Calculated properties

Cs2HfTe2Se (space group Cmc21); r2SCAN meta-GGA; density ρ: 4.88 g/cm3; energy above the convex hull of competing phases: 34 meV/atom; atomisation energy per atom: 3.80 eV/atom
ordered NiSn0.5Si0.5 (space group Pmmn); r2SCAN meta-GGA; density ρ: 7.51 g/cm3; energy above the convex hull of competing phases: 99 meV/atom; atomisation energy per atom: 4.61 eV/atom; DOS(EF): 0.41 per eV per atom
Li2SiN2 (space group I-42d); r2SCAN meta-GGA; density ρ: 2.53 g/cm3; energy above the convex hull of competing phases: -51 meV/atom; atomisation energy per atom: 4.60 eV/atom
MgMnFeO4 (space group Imma); r²SCAN+U; density ρ: 4.35 g/cm3; energy above the convex hull of competing phases: 45 meV/atom
La4Gd2Pb2C (space group I4/mmm); r²SCAN+rVV10; density ρ: 8.38 g/cm3; energy above the convex hull of competing phases: 33 meV/atom; atomisation energy per atom: 4.92 eV/atom; DOS(EF): 0.61 per eV per atom
Tl2HgO2 (space group P-3m1); r²SCAN+rVV10; density ρ: 9.57 g/cm3; energy above the convex hull of competing phases: 36 meV/atom; atomisation energy per atom: 2.83 eV/atom
Na2LaSbO (space group P4/mmm); GGA-PBE; density ρ: 4.79 g/cm3; atomisation energy per atom: 3.91 eV/atom; DOS(EF): 0.02 per eV per atom
K2SnBi (space group Pbcm); r²SCAN+rVV10; density ρ: 4.63 g/cm3; energy above the convex hull of competing phases: -26 meV/atom; atomisation energy per atom: 2.42 eV/atom; DOS(EF): 0.17 per eV per atom
(NS2)(AsF6) (dithionitronium hexafluoroarsenate) (space group C2/m); r²SCAN+D4; density ρ: 2.76 g/cm3; energy above the convex hull of competing phases: 76 meV/atom; vs lab value: density 2.66 g/cm³ (monoclinic, single crystal, 293 K, X-ray density, X-ray diffraction)
Ca5YIr2 (space group P2/c); r2SCAN meta-GGA; density ρ: 4.69 g/cm3; energy above the convex hull of competing phases: 25 meV/atom; atomisation energy per atom: 3.98 eV/atom; DOS(EF): 0.61 per eV per atom
MnBr3 (manganese(III) bromide) (space group R-3c); r²SCAN+U; density ρ: 4.51 g/cm3; energy above the convex hull of competing phases: 148 meV/atom; DOS(EF): 0.46 per eV per atom
Ca3SnS4 (space group Pmn21); r2SCAN meta-GGA; density ρ: 3.23 g/cm3; energy above the convex hull of competing phases: 25 meV/atom; atomisation energy per atom: 4.61 eV/atom
double perovskite Sr2InSbO6; GGA-PBE; density ρ: 6.08 g/cm3; energy above the convex hull of competing phases: -35 meV/atom; atomisation energy per atom: 4.83 eV/atom; vs lab value: Sr2InSbO6 (cubic, Fm-3m): density 6.34 g/cm³
Hf2TeBr6 (space group C2/m), no spin; r²SCAN+rVV10; density ρ: 5.58 g/cm3; atomisation energy per atom: 4.19 eV/atom
PbO2 (plumbic oxide) (space group Pnma); r2SCAN meta-GGA; density ρ: 9.93 g/cm3; energy above the convex hull of competing phases: 65 meV/atom; atomisation energy per atom: 3.73 eV/atom; DOS(EF): 0.01 per eV per atom; vs lab value: PbO2 (P42/mnm): cohesive energy 3.34 eV per atom (heats of formation); PbO2 (plattnerite, P42/mnm): density 9.64 g/cm³
LaNi4P3 (space group P4/mmm); r2SCAN meta-GGA; density ρ: 6.64 g/cm3; atomisation energy per atom: 4.92 eV/atom; DOS(EF): 0.782 per eV per atom
TiFeCo2Al2 (space group P-3m1); GGA-PBE; density ρ: 6.33 g/cm3; energy above the convex hull of competing phases: 27 meV/atom; atomisation energy per atom: 5.07 eV/atom; DOS(EF): 0.17 per eV per atom
Ba2GaF7 (space group C2/m); r²SCAN+rVV10; density ρ: 5.09 g/cm3; energy above the convex hull of competing phases: 34 meV/atom; atomisation energy per atom: 5.08 eV/atom
Na2CuCoF6 (space group P21/c); r2SCAN meta-GGA; density ρ: 4.07 g/cm3; energy above the convex hull of competing phases: 7 meV/atom
BaPdSb (space group Pnma), no spin; r2SCAN meta-GGA; density ρ: 7.45 g/cm3; atomisation energy per atom: 3.83 eV/atom; DOS(EF): 0.787 per eV per atom
CaY2Al3Si3 (space group P-62m); r2SCAN meta-GGA; density ρ: 3.42 g/cm3; energy above the convex hull of competing phases: 16 meV/atom; atomisation energy per atom: 4.48 eV/atom; DOS(EF): 0.26 per eV per atom
Li2PdH2 (space group I4/mmm); r2SCAN meta-GGA; density ρ: 4.14 g/cm3; energy above the convex hull of competing phases: -38 meV/atom; DOS(EF): 0.07 per eV per atom
MgAl2Se4 (space group P-3m1); r²SCAN+rVV10; density ρ: 3.90 g/cm3; atomisation energy per atom: 4.00 eV/atom
Ag2CdGeS4 (space group I-42m); r2SCAN meta-GGA; density ρ: 4.77 g/cm3; energy above the convex hull of competing phases: 15 meV/atom; atomisation energy per atom: 3.25 eV/atom; vs lab value: Ag2CdGeS4 (orthorhombic, Pmn2_1, Pmn21): density 4.8334 g/cm³ (X-ray density)